Compound & Symmetry & Theory & Remark & Result \\
\hline
interface of gallium antimonide with Al0.9375Ga0.0625As0.4375Sb0.5625 (substrate: Al0.9375Ga0.0625As0.4375Sb0.5625(001)) & - & HSE06 + spin-orbit coupling & - & band offset CBM(Al0.9375Ga0.0625As0.4375Sb0.5625) − CBM(GaSb) -0.0105 eV; band offset VBM(GaSb) − VBM(Al0.9375Ga0.0625As0.4375Sb0.5625) 0.824 eV; calculated bandgap of GaSb 0.702 eV; calculated bandgap of Al0.9375Ga0.0625As0.4375Sb0.5625 1.52 eV \\
dimolybdenum nitride (001) covered by titanium(10-10) & - & r2SCAN+rVV10 & - & work of separation W_sep 4.87 J/m²; minimum atom–atom distance between film and substrate 2.00 angstrom; contact potential difference 0.145 eV \\
Er6Pd2Al & Immm & r2SCAN+rVV10 & - & work of adhesion to Mg(0001) (r2SCAN+rVV10) 1.89 J/m²; ratio of work of adhesion to work of cohesion for the interface with Mg(0001) (DFT, r2SCAN+rVV10) 1.333 \\
Pnma NiGe(101) on Fm-3m HfO2(110) & - & r2SCAN+rVV10 & - & minimum atom–atom distance between film and substrate 1.95 angstrom; interface dipole (ID) 1.36 eV \\
Mo0.5W0.5S2 on MgAl2S4 & - & r2SCAN+rVV10 with HSE06 band edges & this method failed a lab check: barrier for holes & band offset VBM(MgAl2S4) − VBM(Mo0.5W0.5S2) 0.0875 eV \\
magnesium silicon arsenide (110) covered by Ru5Si3(010) & - & r2SCAN+rVV10 & - & minimum atom–atom distance between film and substrate 2.33 angstrom; interface dipole (ID) 0.0905 eV \\
ordered ZnSnAs0.5P1.5 & No. 5 & DFT-r2SCAN & - & total magnetic moment per atom 0.00 Bohr magnetons per atom \\
magnesium dititanate (110)/magnesium titanate (01-12) & - & r2SCAN+rVV10 with HSE06 band edges & - & band offset VBM(MgTi2O5) − VBM(MgTiO3) -0.242 eV; band offset CBM(MgTi2O5) − CBM(MgTiO3) -1.06 eV \\
Cmce P(010) on F-43m AlP(110) & - & r2SCAN+rVV10 with HSE06 band edges & - & band offset VBM(P) − VBM(AlP) 1.46 eV; band offset CBM(P) − CBM(AlP) -0.412 eV \\
Zr2S & No. 194 & DFT-r2SCAN & - & K0 125 GPa \\
Fm-3m NaI(110) on R3c BiAlO3(11-20) & - & r2SCAN+rVV10 with HSE06 band edges & - & band offset VBM(NaI) − VBM(BiAlO3) 0.987 eV; band offset CBM(NaI) − CBM(BiAlO3) 1.78 eV \\
RbYS2(10-14) covered by iron carbide (110) & - & r2SCAN+rVV10 & - & minimum atom–atom distance between film and substrate 2.26 angstrom; interface dipole (ID) 1.65 eV \\
lead selenide (110) covered by Fe3Al2Si4(010) & - & r2SCAN+rVV10 & - & minimum atom–atom distance between film and substrate 2.37 angstrom; interface dipole (ID) -0.0533 eV \\
lithium telluride (110) covered by magnesium selenide (100), fit 3 & - & r2SCAN+rVV10 & - & work of separation W_sep 0.300 J/m²; minimum atom–atom distance between film and substrate 2.89 angstrom; interface dipole (ID) 0.223 eV \\
monolayer magnesium chloride stacked on monolayer zirconium nitride iodide & - & HSE06 with r2SCAN's spin-orbit shift & - & calculated bandgap of ZrNI 1.17 eV; calculated bandgap of MgCl2 7.44 eV \\
silver(111) on top of rock salt-type sodium fluoride (110) & - & r2SCAN+rVV10 & this method failed a lab check: a work of adhesion's change between two substrates & work of separation W_sep 0.530 J/m²; W_adh (upper limit 2 × metal surface energy) 0.528 J/m²; Young contact angle θY 125 ° \\